At the r2SCAN meta-GGA level, a vacancy of Zr next to interstitial H in ZrSiO4 (space group I41/amd) (charge -3) shows a QTAIM charge of a single O atom 3.8 Å away from the defect centre of -1.49 e and a QTAIM charge of a single Zr atom 4.1 Å away from the defect centre of 2.73 e.
According to LAK on r2SCAN geometries, a Ga atom (bonded to 4 O at 1.83 to 1.97 Å) in amorphous oxide of In and Ga in the atomic ratio 1:5 (defect-free, quenched sample 7) (remark: such values missed their lab check; a learned potential made the glass; the sign means little, as η is near 1) has a ⁷¹Ga NMR quadrupolar coupling parameter C_Q of 12.9 MHz.
At the HSE06 on r2SCAN geometries level, an O atom (bonded to 4 Zn; 2.61 Å from the defect) at an O vacancy holding one H (charge -1; as H on metal; the missing O was bonded to 1 In and 3 Zn; nearest metals In at 1.6 Å, Zn at 2.0 Å, Zn at 2.0 Å, Zn at 2.2 Å and Zn at 3.1 Å) in amorphous oxide with a metal composition of In:Ga:Zn = 2:1:3 (remark: such values missed their lab check; a learned potential made the glass; it may ionize in a larger cell; metals trap two of the electrons, and in HSE06 such forms are almost never as stable as charge +1) shows a ¹⁷O quadrupolar coupling constant C_Q of 1.87 MHz.
At the DD-RSH-CAM level, a P_S center in zinc blende ZnS (space group F-43m, cubic) shows a shortest P–S bond length, q = +2 of 2.12 angstrom, an off-center distance of the P dopant, charge state +2 of 0.92 angstrom, a shortest P–S bond length, q = +1 of 2.20 angstrom, an off-center distance of the P dopant, charge state +1 of 0.61 angstrom, a shortest P–Zn bond length, q = 0 of 2.31 angstrom and an off-center distance of the P dopant, charge state 0 of 0.08 angstrom.
At the HSE06 on r2SCAN geometries level, an additional Ti atom in F-doped silica glass (SiOF) with 7% F (charge 0, mean over cells' lowest sites) (remark: not checked against measurements; the glass is a bond-switching model) shows a solution energy relative to a free titanium atom of -2.26 eV.
At the r2SCAN on r2SCAN+rVV10 geometries level, a Cl atom (bonded to Ti of the surface) of reacted SiMe3Cl (split into C3H9Si (on O) and Cl (on Ti)) on bare r-TiO2(110) (rutile phase) (coverage 0.87 per nm²) (remark: other products may be lower) shows a ground-state Bader charge of Cl of -0.55 e, a net Bader charge of the core-ionized chlorine atom, core-hole charge included of 0.09 e and a Bader electrons gained by the adsorbate upon core-hole creation (overestimates the charge transfer) of 0.33.
According to HSE06 hybrid DFT, a Ta_i center in beta-silicon nitride (space group P63/m, hexagonal) (net spin 2 μB at charge +1 and 1 μB at charge 0) (remark: such values missed their lab check) has a Franck–Condon energy E_FC in final charge state +1, from the ground-state geometry of initial charge state 0 of 0.65 eV, a Huang–Rhys S of the final charge state +1 after a vertical transition at the geometry of charge state 0 of 9.3, an energy of the effective phonon mode at charge +1, 1D configuration coordinate for the +1/0 transition of 57 meV, a Franck–Condon energy E_FC in final charge state 0, from the ground-state geometry of initial charge state +1 of 0.60 eV, a Huang–Rhys S of the final charge state 0 after a vertical transition at the geometry of charge state +1 of 8.8 and an energy of the effective phonon mode at charge 0, 1D configuration coordinate for the +1/0 transition of 54 meV.
At the TASK level, O-deficient site (V_O) with added N close to the a-Al2O3/a-InGa3Zn2O8 interface (0.7 Å into the amorphous Al2O3 from interface 1) (remark: one site in one model; shallow levels aren't counted; the passivant doesn't stay bonded at the defect; includes a wider rearrangement of the stack; a more oxidized form may be more stable; a charge that is stable in HSE06 wasn't tried in r2SCAN) shows an energetically favored charge state with the Fermi level at the top of the valence band of amorphous InGa3Zn2O8 of 5 e.
At the rev-vdW-DF2 with HSE06 band edges level, a Co_i center in 2H-molybdenum diselenide (space group P63/mmc, hexagonal) (with the pure elements as reservoirs) (remark: a lower state may be missing; not checked against measurements) shows a formation energy with the Fermi level at midgap of 1.73 eV and a favored charge state for the Fermi level at the gap center of 0.00 e.
According to dielectric-dependent range-separated hybrid r2SCAN, Te vacancy filled by CH3 in a freestanding 2H-MoTe2 monolayer (remark: the defect holds the carrier little better than the perfect sheet does; the same atoms are lower as another defect; such values missed their lab check) has a (2-/-) charge transition level above the VBM of 2.15 eV, a (2-/-) charge transition level below the CBM of -0.24 eV and an ε(-1/-2) vs. vacuum of -3.25 eV.
According to rev-vdW-DF2, Pd_2 on α-cristobalite SiO2(101) with 4.9 F/nm² (lowest form found, unreacted with the surface) (remark: the same calculation in r2SCAN+rVV10 missed its lab check; an atom lies within the surface) has an average adatom–adatom binding energy per atom of the cluster, isolated-adatom reference (positive = attractive) of 0.41 eV and an energy to remove one atom from the cluster as an isolated adatom of 0.81 eV.
According to RPBE//r2SCAN+rVV10, initially clean m-ZrO2(001) after O → 2 Cl exchange at 0.9 O/nm² (rearranged structure) (1.07 nm² cell) has a surface-modification-induced change in vacuum level relative to the electrostatic potential at the slab center of 0.32 eV.
At the DFT-LDA level, an SnS-type monolayer of Sn2SSe (Sn and S above, Sn and Se below) (relaxed from a polar start) (remark: not checked against measurements) shows a calculated E_g of 0.87 eV.
According to HISS, S_N-Vac_Ga in α-gallium nitride (net spin 2 μB at charge 0 and 1 μB at charge -1) has a total mass-weighted distortion ΔQ (0/-1) of 1.66 amu^½ Å and a largest atomic displacement between the 0 and -1 charge states of 0.10 angstrom.
According to optB88-vdW//rev-vdW-DF2, the reaction CH3* → CH2* + H* on Si-terminated MnP-type RhSi(011) (axes b < a < c) precovered with 8.8 CH3 per nm² (1.58 nm² cell) (remark: the same calculation in rev-vdW-DF2 missed its lab check on clean surfaces' barriers; the layer rearranges into a lower form than its reference; the layer has a lower arrangement that the search missed; counts from the reactant's rearranged layer; the search may have missed a lower arrangement of the layer) has an activation energy from the adsorbed reactant of 0.83 eV.
According to LAK on r2SCAN geometries, an O atom (bonded to 3 Ga at 1.84 to 2.00 Å) in amorphous oxide of In and Ga in the atomic ratio 1:2 (defect-free, quenched sample 5) (remark: such values missed their lab check; a learned potential made the glass) has a ¹⁷O quadrupolar coupling constant C_Q of 4.78 MHz.
According to LAK on r2SCAN geometries, a Zn atom (neighbours O at 1.92, 1.97 and 2.07 Å; H at 1.61 Å; nearest metal Zn at 2.76 Å; 1.61 Å from the defect) at interstitial H (charge -1; as H on metal; nearest metals Zn at 1.6 Å, Zn at 1.7 Å, Zn at 2.7 Å, Zn at 2.9 Å and Zn at 3.0 Å) in amorphous Ga-Zn oxide (Ga:Zn = 1:5) (remark: such values missed their lab check; a learned potential made the glass; usually not the lowest form at this charge; includes a lasting rearrangement of the glass) has a nuclear quadrupole coupling constant C_Q of ⁶⁷Zn of 22.2 MHz and an electric-field-gradient (EFG) asymmetry η of 0.32.
According to rev-vdW-DF2, the reaction Ru(cymene)(chd)* → Ru(cyclo[CH2CHCHCHCHCH])(cymene)* + H* on Ru(10-15) precovered with 5.9 O per nm² (1.69 nm² cell, chd: 1,3-cyclohexadiene, cymene: p-cymene) (remark: this method missed its lab check on clean surfaces' barriers; the barrier may be far too high, as the path may not begin at the reactant's lowest pose; the layer rearranges into a higher form than its reference, and a lower one may exist; the search may have missed a lower arrangement of the layer) has a transition-state energy relative to the gas-phase reactant of -2.56 eV.
According to r2SCAN on r2SCAN+rVV10 geometries, a C atom (in C4H12N2Sn; bonded to 3 H and N; one of 4 alike) of the adsorbed product of the step O-H* + O-Sn(NMe2)3* → (O)2Sn(NMe2)2* + HNMe2 (earlier: Sn(NMe2)4 binds at O-H and loses NMe2 as HNMe2) on hydroxylated rutile SnO2(110) with terminal OH groups at 4.7 per nm² and bridging OH groups at 4.7 per nm² (coverage 0.78 per nm²) (remark: the product may have lower forms) has a ground-state Bader charge of C of 0.40 e, a net Bader charge of the core-ionized carbon atom, core-hole charge included of -0.74 e, a Bader electrons gained by the adsorbate upon core-hole creation (overestimates the charge transfer) of 0.14 and a full span of initial-state C 1s XPS shifts within the set of like atoms (highest − lowest) of 0.30 eV.
According to optB88-vdW on rev-vdW-DF2 geometries, an ordered monolayer of the alcohol C18H38O (R-OH → RO* + H*, R = octadecyl, H* on a surface anion) on bare AlN(10-10) (remark: this kind of calculation missed its lab check) has a most favourable monolayer density in terms of energy per molecule (of 2.59, 3.24 and 4.32) of 4.32 molecules/nm².
According to r2SCAN meta-GGA, heavily carbon-doped InAlP2 (P-4m2) with 12.5% aluminum-site substitution (1.4×10²¹ cm⁻³) (ordered alloy, periodic array of neutral dopants, at the undoped r2SCAN lattice, site symmetry m) (remark: not checked against measurements; another form is close in energy, and other methods may prefer it) has an average relative lattice constant change expected on relaxing the supercell of -0.777 %, a c-axis strain ε_c for an unconstrained cell of -0.663 %, a stress-free strain perpendicular to c of -0.834 %, a dopant lattice expansion coefficient β = (Δa/a)/N of -5.71 Å³ and a calculated change in E_g due only to the lattice strain from the dopants of -0.046 eV.
At the r2SCAN+rVV10 level, the band of the rock of CH3 bonded to C (mixed with the twist of CH2 bonded to C and S; rock of CH2 bonded to C and S; one mode per cell) at the reacting site after the step OH* + EtSH → SEt* + H2O on hydroxylated m-HfO2(-111) (2.3 terminal OH and 2.3 μ-OH per nm²) (1.3 nm² cell) (remark: such values missed their lab check in r2SCAN+rVV10; the product may have lower forms) shows a wave number (harmonic) of 1044 cm-1 and a harmonic frequency of the deuterated isotopologue (D replacing H) of 790 cm-1.
At the r2SCAN ΔSCF level, Al_Ti-Vac_O in tetragonal strontium titanate (space group I4/mcm, tetragonal) (charge +1, on the O site with 2 Ti at 1.96 Å and 4 Sr at 2.76 Å, atom: Ti with 5 O at 1.78 to 1.93 Å, 2.1 Å from the defect) (remark: such values missed their lab check, which had only other elements) shows a ΔE_B(Ti 2p) relative to the perfect crystal of -0.30 eV, an initial-state Ti 2p binding-energy shift with respect to the pristine crystal of -0.44 eV and a final-state contribution to the Ti 2p core-level shift relative to the perfect crystal of 0.14 eV.
According to DD-PBE0 on HSE06 geometries, Cl_O-La_Al in α-alumina (charge 0, spin 1/2, about C1 symmetry, nucleus: O with 3 Al at 1.82 to 1.86 Å and 1 La at 2.17 Å, 2.17 Å from the atom with the most spin) (remark: this charge is never the stable one) has an isotropic ¹⁷O HFCC of -78.7 MHz, an A_dip(¹⁷O) (A∥ = A_iso + 2A_dip) of -6.52 MHz, a ¹⁷O quadrupolar coupling constant C_Q of 3.52 MHz and a N↑ − N↓ in the atom's Voronoi cell of 0.074 electrons.
At the r2SCAN+rVV10 level, the reaction Et* → CH2=CH2* + H* (ligand's decomposition on a metal; following C2H6 → Et* + H) on bare Ta(110) (1.23 nm² cell) (remark: not checked against measurements) shows a reaction energy of -0.57 eV and a reaction energy to the product at the most stable site found of -1.20 eV.
According to rev-vdW-DF2, one adsorbed C atom on the bare (110) surface of RuO2 (remark: the adatom is metastable, as it's lower once it enters or rearranges the surface) has an adatom–O bond length (shortest) at the most stable site of 1.29 angstrom, an adatom height at the lowest-energy site, relative to the outermost atom of the clean surface of 0.02 angstrom, a Bader charge in the ground-state adsorption site of 0.96 e and an abs(m_s) of the adatom from Hirshfeld partitioning, lowest-energy adsorption site of 0.00 μB.
According to optB86b-vdW on r2SCAN geometries, Ir diffusing by the vacancy mechanism in palladium silicide (space group P-62m, hexagonal) (on Pd's site, paired with a vacancy of Pd) (remark: not checked against measurements; activation energies built on it missed their lab check) has a diffusion barrier along [001] of 1.43 eV, an upper-bound activation energy for migration in three dimensions of 1.78 eV and a highest saddle-point energy for solute jumps, relative to the most stable solute–vacancy pair of 1.43 eV.
According to r2SCAN+rVV10 on rescaled r2SCAN geometries, P at a vacancy trap on the O sublattice of iridium oxide (space group P42/mnm, tetragonal) (P next to 3 Ir and 1 O, including the vacancy's formation, P taken from P2 gas, removed O referred to the pure element) (remark: not checked against measurements) has an E_sol (no ZPE) of 1.72 eV and a solution energy including r2SCAN zero-point energy of 1.79 eV.
At the r2SCAN+rVV10 level, polar orthorhombic Hf0.5Zr0.5O2 (space group 29) with cation-site Tm at 12.5% and compensating O vacancies on 3.12% of the O sublattice (stress-free, one quasi-random Hf14Zr14Tm4O62 cell, uniform polarization reversal with oxygen crossing the cation planes, through Pbcm) (remark: 4f levels left out) shows a transition-state cell volume normalised by the number of cation sites of 33.60 Å³ and a calculated E_g (at the transition state) of 3.71 eV.
According to r2SCAN meta-GGA, an O atom (bonded to 2 Ga and 1 Zn; 2.58 Å from the defect) at an O vacancy (charge +2; the missing O was bonded to 2 Ga and 1 Zn; nearest metals Zn at 1.8 Å, Ga at 2.1 Å, Ga at 2.6 Å, Zn at 3.0 Å and Ga at 3.3 Å) in amorphous Ga-Zn oxide (Ga:Zn = 2:1) (remark: such values missed their lab check; a learned potential made the glass) has a ¹⁷O quadrupolar coupling constant C_Q of 6.34 MHz and an electric-field-gradient (EFG) asymmetry η of 0.88.
At the rev-vdW-DF2 level, an ordered monolayer of the thiol C11H25NS (R-SH → RS* + ½ H2, R = 11-aminoundecyl) on bare Mo(110) substrate (3.58 molecules per nm², 1 per cell) (remark: this kind of calculation missed its lab check) shows a monolayer thickness (top atom of the uncoated surface to top atom of the molecules, excluding H) of 11.7 angstrom.
At the LAK on r2SCAN geometries level, a Zn atom (bonded to 5 O; 3.63 Å from the defect) at an O vacancy (charge 0; the missing O was bonded to 1 Ga and 2 Zn; nearest metals Ga at 1.5 Å, Zn at 1.6 Å, Zn at 1.7 Å, Zn at 3.5 Å and Zn at 3.6 Å) in amorphous Ga-Zn oxide (Ga:Zn = 1:1) (remark: such values missed their lab check; a learned potential made the glass) shows a nuclear quadrupole coupling constant C_Q of ⁶⁷Zn of -17.4 MHz.